With hybrid DFT (HSE06), we obtain for BaMgAg₂Si in I4̄m2 (constrained to the BaMgAg₂Al lattice) a N(E) within ~0.2 eV of EF of 0.369 states/eV per atom. Calculations on ZnSiO3 in R-3c with MACE-MPA-0 (machine-learned potential) yield a lowest zone-centre optic mode frequency (negative when imaginary) of 128.7 cm⁻¹. Calculations on 3R-WS₂ (-0.5% [112̄0] uniaxial strain) with GFN1-xTB (tight binding) (remark: doubtful: it relaxed to a cell whose proportions differ from the given one's by over 8%) yield a strain energy of 0.261 meV per atom and a tension-positive uniaxial stress of -1.006 GPa. Calculations on MoCu₄Al₃ in P4/mmm with DFT (PBEsol) yield a c33 of 165.9 GPa, a c44 of 90.63 GPa, a Poisson's ratio (Voigt–Reuss–Hill average) of 0.350, a polycrystalline longitudinal elastic wave velocity vl of 5.704 km s⁻¹, a transverse elastic wave velocity in the polycrystal of 2.740 km s⁻¹ and an elastic Debye temperature θD of 390.2 K. With TPSSh, we obtain for Zn₄S₂SeTe in I4̄2m a calculated bandgap energy of 2.12 eV. With r²SCAN+D3(BJ), we obtain for InAlGa₂TeSe₃ in Cm (biaxially strained by -0.8% in the (100) plane) a strain energy of 1.099 meV per atom and an average in-plane stress (σxx + σyy)/2 (tensile > 0) of -0.810 GPa. With DFT (PBEsol), we obtain for LaRhSn₃ in I4mm a c33 of 131.1 GPa, a c44 of 19.86 GPa, a Poisson's ratio (Voigt–Reuss–Hill average) of 0.348, a polycrystalline longitudinal elastic wave velocity vl of 3.908 km s⁻¹, a transverse elastic wave velocity in the polycrystal of 1.887 km s⁻¹ and an elastic Debye temperature θD of 217.6 K. With PBEsol+DMFT, we obtain for Co₂Al₂Si in P3̄m1 a maximum dynamically screened moment of a d shell in the paramagnetic state of 0.105 Bohr magnetons, a max. d-shell μ_inst of 1.312 Bohr magnetons and a quasiparticle mass enhancement of 1.263. With HSE03+SOC, we obtain for BaAu2Bi2 in P21/m (on the lattice of BaAu2Sb2) a N(E) within ~0.2 eV of EF of 0.272 states/eV per atom. With rVV10, we obtain for ordered GaTe₀.₅Se₀.₅ in P6̄m2 (-2.4% [112̄0] uniaxial strain) a strain energy of 3.576 meV per atom and a tension-positive uniaxial stress of -1.716 GPa. Calculations on Sn₂Ge₂Se₃Te in Pm (uniaxial ε_[010] = +4.5%, ε⊥ = 0) with DD-RSH-CAM yield a calculated direct gap Eg,dir of 1.057 eV. With r²SCAN+SOC, we obtain for AlAgSeS in P3m1 a harmonic average of the effective mass of holes over crystal directions of 0.527 m_e. Calculations on Rb₂NaP in P6₃/mmc (biaxially strained by -1.5% in the (0001) plane) with DFT (r2SCAN) yield a calculated bandgap energy of 0.66 eV. With SCAN, we obtain for AuBiOSe in Cmme (remark: doubtful: it includes the strain energy of another functional's geometry) a formation energy from the elements of -0.63 eV atom⁻¹. With hybrid DFT (HSE06), we obtain for CuCrSe₂ in R3m a lowest zone-centre optic mode frequency (negative when imaginary) of 72.36 cm⁻¹. With DFT (r2SCAN), we obtain for MgSnSe3 in R-3 (remark: doubtful) a one-third of the trace of the high-frequency dielectric tensor of 9.558 and a zero-frequency electronic refractive index (directional average) of 3.092. With DFT (LDA), we obtain for ordered AlSb₀.₅As₀.₅ in P4̄m2 (3:3 superlattice) a calculated bandgap energy of 0.97 eV. Calculations on cubic KTaO₃ (-1% [111] uniaxial strain) with DFT (r2SCAN) yield a unit cell dimension a of 3.984 Å, a calculated density of 7.037 g cm⁻³, a mean nearest-neighbour (NN) spacing of 2.155 Å, a minimum first-shell coordination distance d_min of Ta of 1.992 Å, a longest Ta bond length in the first coordination shell of 1.992 Å and a ⟨ε⊥⟩ of 0.282 %. As measured, unstrained KTaO3 (cubic perovskite, Pm-3m) has a = 3.99 Å. As measured, unstrained KTaO3 (cubic, Pm-3m) has a density of 7.015 g/cm³ (single crystal). Calculations on In₂SnSe in I4̄2d with DFT (PBEsol) yield a formation energy from the elements of -0.17 eV atom⁻¹. With RPA@PBEsol, we obtain for Mo2NiGa in F-43m (remark: doubtful: it includes the strain energy of another functional's geometry) a formation energy from the elements of 0.07 eV atom⁻¹. Calculations on Lu₂S₂Te in P3̄m1 with DFT (PBEsol) (remark: without LO-TO splitting) yield a highest Γ-point phonon frequency of 291 cm⁻¹. Calculations on TaMo₂ in Fd3̄m with AM05 yield a mean atomic volume of 16.5 A^3/atom. With DFT (PBEsol), we obtain for TiWSi in I4mm a formation energy from the elements of -0.39 eV atom⁻¹. Calculations on Sr₂InSi in C2 with r²SCAN+SOC yield a mean atomic volume of 32.0 A^3/atom. With r²SCAN+rVV10, we obtain for ordered ZnSe₀.₇₅Te₀.₂₅ in Pmm2 a longest Te bond length in the first coordination shell of 2.669 Å. Calculations on ordered Sr₀.₂Ca₀.₈S in C2/m with HLE16 (remark: doubtful) yield an effective mass of electrons of 0.60 m_e. With WC, we obtain for Ca₄AsS₂Cl in I4/mmm a mean atomic volume of 23.6 A^3/atom. Calculations on SnBi₄Se₇ in P3̄m1 with hybrid DFT (HSE06) yield a calculated bandgap energy of 0.73 eV. Calculations on Eu₄PtPd in C2/m with DFT (PBEsol) yield a lowest zone-centre optic mode frequency (negative when imaginary) of 25.09 cm⁻¹. Calculations on TaIr₂B₄ in Immm (constrained to the TaCo₂B₄ lattice) with LAK yield a N(E) within ~0.2 eV of EF of 0.145 states/eV per atom. Calculations on CuAgHgSnS4 in I-4 with hybrid DFT (HSE06) yield a formation energy from the elements of -0.37 eV atom⁻¹. Calculations on CdHOF in Pmn2₁ with hybrid DFT (HSE06) yield a calculated bandgap energy of 3.73 eV.